DFT results

InGaAsSb (Pm), neutral As vacancy (next to 3 Ga and 1 In), 32-atom cell
functional: GGA-PBE
average outward displacement of the defect's nearest neighbors: -0.111 Å
maximum change in position of a host atom: 1.309 Å

trigonal ordered Ta0.5Nb0.5C (P3), neutral Ta-site vacancy (V_Ta) (site 1 of 3), cell size N_atoms = 36
functional: r²SCAN
average outward displacement of the defect's nearest neighbors: 0.397 Å
maximum change in position of a host atom: 0.942 Å

trigonal YScAlN3 (P3m1), neutral Al on the Y site (Al_Y), cell size N_atoms = 24
functional: GGA-PBE
average outward displacement of the defect's nearest neighbors: -0.111 Å
maximum change in position of a host atom: 0.471 Å

orthorhombic Nb2MoReS8 (Pmm2), neutral Nb-site vacancy (V_Nb) (site 2 of 2), cell size N_atoms = 24
functional: r²SCAN+D3(BJ)
average outward displacement of the defect's nearest neighbors: -0.029 Å
maximum change in position of a host atom: 0.140 Å